* CuAu-I ordered InGaAs2 (P-4m2), C on As's site next to Sn on In's site, In and Ga in alternate (001) planes (the real alloy is mostly random), charge 0, Cs symmetry: r²SCAN average C–Ga bond length (2 bonds of the defect C, 64-site supercell, single k-point) 2.086 Å, total spin magnetic moment 0 Bohr magnetons